Computed values

1. trigonal Zr2TiN3 (P-3m1, trigonal), Va_N⁰ (next to 6 Zr), supercell size: 24 atoms: PBEsol average DOS within approximately ±0.4 eV of the Fermi level 0.390 states/eV per atom
2. rhombohedral Ti3Hf2C2N3 (R3m, rhombohedral), Cl_N (site 1 of 3), dopant: Cl, 11.1%: PBE average DOS within approximately ±0.4 eV of the Fermi level 0.303 states/eV per atom
3. trigonal TiMo3CN3 (P3m1, trigonal): LDA average DOS within approximately ±0.4 eV of the Fermi level 0.454 states/eV per atom
4. TiIrSi2 (P21/m): r²SCAN average DOS within approximately ±0.4 eV of the Fermi level 0.499 states/eV per atom
5. W3MoGeSi7 (I4mm): PBE average DOS within approximately ±0.4 eV of the Fermi level 0.157 states/eV per atom
6. monoclinic Fe9CoPt2 (P2/m, monoclinic), Va_Fe⁰ (site 6 of 6), supercell size: 24 atoms: r²SCAN average DOS within approximately ±0.4 eV of the Fermi level 0.530 states/eV per atom, spin polarization around the Fermi energy -50.12 %, total magnetic moment per cell 55.7 Bohr magnetons, largest local magnetic moment (spin contribution) 3.190 Bohr magnetons
7. modified-fluorite ruthenia, Va_Ru⁰, supercell size: 24 atoms: r²SCAN average DOS within approximately ±0.4 eV of the Fermi level 0.594 states/eV per atom
8. hexagonal KCo2In9 (P6/mmm, hexagonal): vdW-DF average DOS within approximately ±0.4 eV of the Fermi level 0.322 states/eV per atom
9. ZrNbCN (P4/mmm): PBE average DOS within approximately ±0.4 eV of the Fermi level 0.383 states/eV per atom
10. gray tin (elemental tin), Ga_Sn, 1 out of 32: PBEsol (remark: doubtful) average DOS within approximately ±0.4 eV of the Fermi level 0.145 states/eV per atom
11. orthorhombic MoReS2Te2 (Imm2, orthorhombic): r²SCAN average DOS within approximately ±0.4 eV of the Fermi level 0.378 states/eV per atom
12. SrNb3C6 (R3m): PBEsol average DOS within approximately ±0.4 eV of the Fermi level 0.371 states/eV per atom
13. tetragonal SiGe2C (P-4m2, tetragonal), In_Si, 1 out of 8: PBE average DOS within approximately ±0.4 eV of the Fermi level 0.170 states/eV per atom
14. hexagonal SrAu5 (P6/mmm, hexagonal): PBEsol average DOS within approximately ±0.4 eV of the Fermi level 0.351 states/eV per atom
15. Ti3HfCN3 (R3m), neutral Ti vacancy (site 1 of 3), under +4.5% of biaxial strain in the (0001) plane, 32-atom cell: PBEsol average DOS within approximately ±0.4 eV of the Fermi level 0.299 states/eV per atom
16. cubic InBi (indium monobismuthide) (F-43m, cubic), Hg_In, 1 out of 16: PBEsol average DOS within approximately ±0.4 eV of the Fermi level 0.157 states/eV per atom
17. Pd3Cu (I4/mmm), neutral Pd vacancy (site 2 of 2), 32-atom cell: AM05 (remark: doubtful) average DOS within approximately ±0.4 eV of the Fermi level 1.015 states/eV per atom
18. tetragonal La2NiZnSb4 (P-4m2, tetragonal), Va_Zn⁰, supercell size: 32 atoms: PBE average DOS within approximately ±0.4 eV of the Fermi level 0.473 states/eV per atom
19. CaCu5-type lanthanum pentanickel (P6/mmm, hexagonal), Pt_Ni (8-fold site), 1 out of 30: PBEsol average DOS within approximately ±0.4 eV of the Fermi level 1.073 states/eV per atom, spin polarization around the Fermi energy -25.91 %, total magnetic moment per cell 7.357 Bohr magnetons, largest local magnetic moment (spin contribution) 0.337 Bohr magnetons
20. rhombohedral TiHfCN (R3m, rhombohedral), Hf_Ti⁰, supercell size: 28 atoms: r²SCAN average DOS within approximately ±0.4 eV of the Fermi level 0.272 states/eV per atom
21. hexagonal Pd12ZrGe2Si3 (P-6, hexagonal): r²SCAN average DOS within approximately ±0.4 eV of the Fermi level 0.219 states/eV per atom
22. rhombohedral RhPt (R-3m, rhombohedral), H_i⁰, supercell size: 32 atoms: rSCAN average DOS within approximately ±0.4 eV of the Fermi level 1.453 states/eV per atom
23. SnPbSi4Ge6 (C222): PBE average DOS within approximately ±0.4 eV of the Fermi level 0.083 states/eV per atom, mixing energy relative to SnSi2Ge3 and PbSi2Ge3 in the I-4m2 structure 1.658 meV atom⁻¹
24. orthorhombic MnW3Co2Ni2 (Fmm2, orthorhombic): PW91 average DOS within approximately ±0.4 eV of the Fermi level 0.938 states/eV per atom
25. Sr3HfNb2O9 (Cmmm): PBE average DOS within approximately ±0.4 eV of the Fermi level 0.192 states/eV per atom
26. ZrTaIr2Si2 (Pmn21): LDA average DOS within approximately ±0.4 eV of the Fermi level 0.475 states/eV per atom
27. orthorhombic Zr4CN3 (Cmmm, orthorhombic), O_N (site 2 of 2), 1 out of 12: PBE average DOS within approximately ±0.4 eV of the Fermi level 0.293 states/eV per atom
28. tetragonal RhCuAl2 (P4/mmm, tetragonal): PBEsol average DOS within approximately ±0.4 eV of the Fermi level 0.334 states/eV per atom
29. Nb2Si3C5 (R3m), Ta substituting for Nb (site 2 of 2), 16.7% Ta: PBE average DOS within approximately ±0.4 eV of the Fermi level 0.346 states/eV per atom
30. trigonal MoSi2C3 (P3m1, trigonal): rev-vdW-DF2 average DOS within approximately ±0.4 eV of the Fermi level 0.276 states/eV per atom
31. monoclinic CoPt2NiSi4 (Pm, monoclinic), Al_Ni, 1 out of 4: r²SCAN average DOS within approximately ±0.4 eV of the Fermi level 0.265 states/eV per atom
32. cubic Ru2P (diruthenium phosphide) (Fm-3m, cubic), Fe_Ru, 1 out of 16: PBEsol average DOS within approximately ±0.4 eV of the Fermi level 1.055 states/eV per atom, spin polarization around the Fermi energy -3.00 %, total magnetic moment per cell 2.675 Bohr magnetons, largest local magnetic moment (spin contribution) 2.233 Bohr magnetons